Calculated properties

Task: estimate the DFT-r2SCAN result for the (100) surface of Ho2CdGe2 (P4/mbm) (ending in Cd over Ge).
Answer: work function 4.27 eV

Task: estimate the r2SCAN+rVV10 result for S/Ti site exchange in 1T-TiS2 (charge: 0) (remark: ends as another defect, in which an exchanged atom lies far from the site that it was given).
Answer: energy to exchange two nearby atoms 4.75 eV

Q: What does r2SCAN+rVV10 give for the (-111) surface of C2H10Ga2Ge4N2O12 (P-1) (ending in Ga over O, from the bulk band edges)?
A: The ionization energy is 7.99 eV.

Q: What does r2SCAN with HSE06 band edges give for a F antisite on the O site (F_O) in fluoborite (Mg3(BO3)F3)?
A: The emission width at 300 K (hole capture at charge -1) is 1.13 eV.

Q: What does DFT-r2SCAN give for the (101) tetragonal BaMnAsF surface (P4/nmm, #129) (outermost layer As, subsurface MnF, from the bulk band edges)?
A: The ionization energy is 4.24 eV.

Task: estimate the r2SCAN+rVV10 with HSE06 band edges result for Zr on Y's site in YScSe3 (C2/m) (in the growth that favours it most).
Answer: formation energy with Fermi level at valence band top (charge +1) -1.08 eV, formation energy with Fermi level at valence band top (charge 0) 0.21 eV and formation energy with Fermi level at valence band top (charge -1) 1.90 eV

Task: estimate the DFT-r2SCAN result for the (010) orthorhombic Ba4PtTi2O10 surface (Cmce, #64) (outermost layer BaO, subsurface Ti).
Answer: outer atoms move out from slab middle (Ba) -0.21 Å and outer atoms move out from slab middle (O) -0.04 Å

Q: What does r2SCAN with HSE06 band edges give for a Zn antisite on the Si site (Zn_Si) in chalcopyrite ZnSiAs2 (I-42d, #122) (under the most favorable growth conditions for the defect)?
A: The formation energy with Fermi level at valence band top (charge 0) is 1.25 eV, the formation energy with Fermi level at valence band top (charge -1) is 1.38 eV and the formation energy with Fermi level at valence band top (charge -2) is 1.82 eV.

Q: What does DFT-r2SCAN give for the (111) surface of fluorite-type PtAl2 (Fm-3m) (ending in Al over Pt)?
A: The outer atoms move out from slab middle (Al) is -0.29 Å.

Task: estimate the DFT-r2SCAN result for the (100) tetragonal Y2IrIn8 surface (P4/mmm, #123) (outermost layer 5 In, subsurface Y2IrIn3).
Answer: work function 4.35 eV

Q: What does r2SCAN+U give for a random substitutional alloy of Sr2V0.25Ru0.75O4 (I4/mmm, #139) (remark: One of its two starts of the spins gave no result, and may have been far lower, so its energies are only upper limits)?
A: The mean nearest neighbour distances (V–O) is 1.94 Å and the mean nearest neighbour distances (Ru–O) is 1.98 Å.

Task: estimate the DFT-HSE06 result for the vacancy-Si pair (V_La–Si_Al) in rhombohedral LaAlO3 (R-3c, #167) (remark: the host may rearrange around Si_Al–v_La(0)).
Answer: binding energy (positive if they attract) (between neutral defects) 5.01 eV

Q: What does r2SCAN with HSE06 band edges give for an In vacancy (V_In) in cubic ordered In0.25Ga0.75N (P-43m, #215) (in equilibrium with the host's decomposition products)?
A: The formation energy with Fermi level in mid gap is 5.80 eV.

Task: estimate the DFT-HSE06 result for the (100) surface of KLi2BO3 (Pnma) (ending in K over O, from the bulk band edges).
Answer: ionization energy 5.42 eV

Q: What does DFT-r2SCAN give for the (001) orthorhombic ScNiAl2 surface (Cmcm, #63) (outermost layer Al, subsurface ScNi)?
A: The outer atoms move out from slab middle (Al) is -0.09 Å.

Q: What does DFT-r2SCAN give for the (001) monoclinic Sn2Nb2O7 surface (C2/m, #12) (outermost layer a half layer of Sn, subsurface O)?
A: The tensile surface stress averaged over directions is -0.3 N/m.